compound, symmetry, case, theory, remark, result
TiNi2Si6, "P-3m1, No. 164", "(10-10) facet, 6.4 Å thick", HSEsol, doubtful: it includes the strain energy of another functional's geometry, E_surf 1.79 J/m^2
MgLaNi2Si2, "C2/m, No. 12", "zinc substitutional on nickel, sublattice concentration 1/8", r2SCAN-L, -, DOS within ~0.4 eV of E_F 0.567 states/eV per atom
Ag2SnS2Te, Cmc21, "(100) surface, 12.3 Å film", hybrid DFT (HSE06), -, calculated smallest direct gap 1.990 eV
Pt7In, "Fm-3m, No. 225", "mercury substitutional on indium, sublattice concentration 1/4", r2SCAN+SOC, doubtful, ΔE_sub 1.45 eV
Ca4YIn5, "P4/mmm, No. 123", -, DFT (r2SCAN), -, lattice parameter a 3.853 angstrom; cell parameter along the c axis 18.77 angstrom; D_calc 4.906 g/cc; average nearest-neighbour interatomic distance 3.296 angstrom; minimum nearest-neighbour distance 3.268 angstrom
Ni2SeS3, -, "neutral nickel monovacancy (next to 6 S) in a sheet, 36-atom simulation cell", hybrid DFT (HSE06), -, calculated width of the largest electronic gap close to E_F 0.775 eV; calculated energy separation between the highest filled and lowest empty states 0.775 eV
Fe13In2Ga, "Amm2, No. 38", -, DFT-PBEsol, -, atomic volume 12.3 Å³/atom
LaRhSn3, "I4mm, No. 107", "neutral boron in an interstitial position, 25-atom supercell, elemental reference states", GAM, doubtful: it includes the strain energy of another functional's geometry, E_form 2.45 eV
Sc9ZrAl2, "P4/mmm, No. 123", "neutral antisite aluminum on the scandium sublattice (site 1 of 4), 24-atom supercell, elemental reference states", DFT (r2SCAN), -, E_form -0.79 eV
SrNiSi2, "R-3m, No. 166", -, hybrid DFT (HSE06), doubtful: it includes the strain energy of another functional's geometry, E_form -0.56 eV atom⁻¹
FeAl, Pm-3m, "Pt substituting for Al, 1 in 16", DFT-PBEsol, doubtful, total spin moment m_s of the cell 9.342 Bohr magnetons
Sc6Al2CN, "I4/mmm, No. 139", -, vdW-DF3-opt2, -, DOS within ~0.4 eV of E_F 0.364 states/eV per atom
TaPdNiTe3, -, "neutral antisite palladium on the nickel sublattice in a sheet, 36-atom supercell, elemental reference states", AM05, doubtful: it includes the strain energy of another functional's geometry, E_form 0.10 eV
CsFe2Se3, Cmcm, "(110) surface, 7.4 Å film", DFT-PBEsol, -, DOS within ~0.2 eV of E_F 0.639 states/eV per atom; spin polarization near the Fermi level -38.83 %; highest spin moment of any atom 0.451 Bohr magnetons
V4NiGa, "Cmmm, No. 65", "(010) facet, 12.4 Å thick", HISS+SOC, -, calculated electronic band gap 0.00 eV
In2GaAl3Sb6, "Pmm2, No. 25", "neutral indium monovacancy, 48-atom simulation cell", WC, doubtful, total spin moment m_s of the cell 0.001 Bohr magnetons; highest spin moment of any atom 0.000 Bohr magnetons